crystal  symmetry  theory  field gradient Vzz (Co) [×10²¹ V/m²]  field gradient's asymmetry (Co)  quadrupole coupling size (Co) [MHz]  highest NQR line (Co) [MHz]
rhombohedral Nd2Fe15Co2  R-3m  DFT (r2SCAN)  -0.83  0.00  8.47  1.82